A neutral silicon-on-platinum antisite (Si_Pt) in PtHfSi2 (#31) (32-atom cell, from the pure elements) was studied in PET-MAD-S 1.6 (machine-learned potential), where its formation energy E_f equals 2.69 eV.
Within DFT-PBE, a neutral Se vacancy (site 1 of 3) in Mg4TeSe3 (R3m) (under -3% of biaxial strain in the (0001) plane (on the ordered crystal's own axes), 32-atom cell, from the pure elements) is found to have a formation energy E_f of 3.97 eV.
Within DFT-PBE, a neutral missing germanium atom (V_Ge) (site 3 of 5) in Ge5Si2C (#156) (32-atom cell, from the pure elements) (remark: doubtful: it includes the strain energy of another functional's geometry) is found to have a formation energy E_f of 2.33 eV.
A neutral missing oxygen atom (V_O) in MgO (54-atom cell, Mg-rich) was studied in PW91 (remark: doubtful: it includes the strain energy of another functional's geometry), where its formation energy E_f equals 1.30 eV.
A neutral aluminum-on-titanium antisite (Al_Ti) (next to 2 Al, 3 As, 6 Pt and 4 Ti) in AlPt2Ti2As (#31) (24-atom cell, from the pure elements) was studied in DFT-PBEsol, where its formation energy E_f equals 1.95 eV.
Within DFT-r2SCAN, neutral hydrogen at an interstitial site (H_i) in alpha-Ti (36-atom cell, from the pure elements) is found to have a formation energy E_f of -0.51 eV.
Within MACE-MPA-0+D3(BJ) (machine-learned potential), a neutral Cl vacancy in ZrNCl (R-3m) (24-atom cell, from the pure elements) is found to have a formation energy E_f of 3.61 eV.
Within PET-OMat-S+D3(BJ) (machine-learned potential), a neutral Si-on-Sn antisite (site 2 of 3) in Sn3GeSi2N8 (Pm) (28-atom cell, from the pure elements) is found to have a formation energy E_f of -2.67 eV.
Within PBE+D3, neutral oxygen at an interstitial site (O_i) in ordered CsI0.75Br0.25 (#229) (32-atom cell, from the pure elements) (remark: doubtful: it includes the strain energy of another functional's geometry) is found to have a formation energy E_f of 0.27 eV.
Within PET-OMAD-S (machine-learned potential), a neutral carbon self-interstitial (C_i) in Si4GeC3 (#215) (32-atom cell, from the pure elements) is found to have a formation energy E_f of 1.40 eV.
Within revPBE+D3(BJ), a neutral Mg vacancy (site 6 of 6) in Mg2SSe (Cm) (36-atom cell, from the pure elements) (remark: doubtful: it includes the strain energy of another functional's geometry) is found to have a formation energy E_f of 5.46 eV.
Within DFT-PBE, a neutral Si interstitial in SnSi3Ge4 (P-4m2) (32-atom cell, from the pure elements) is found to have a formation energy E_f of 3.20 eV.
A neutral Sc vacancy in ThSc3As4 (Pm-3m) (32-atom cell, from the pure elements) was studied in DFT-PBEsol, where its formation energy E_f equals 4.23 eV.
Within DFT-PBEsol, a neutral Ti vacancy in TiNbCN (P-1) (32-atom cell, from the pure elements) is found to have a formation energy E_f of 4.74 eV.
Within DFT (LDA), a neutral missing gallium atom (V_Ga) (site 3 of 3) in Al2Ga3InN6 (#156) (36-atom cell, from the pure elements) (remark: doubtful: it includes the strain energy of another functional's geometry) is found to have a formation energy E_f of 7.93 eV.
Within MACE-MPA-0 (machine-learned potential), neutral copper at an interstitial site (Cu_i) in Na3Cl2Br (#187) (24-atom cell, from the pure elements) is found to have a formation energy E_f of 1.65 eV.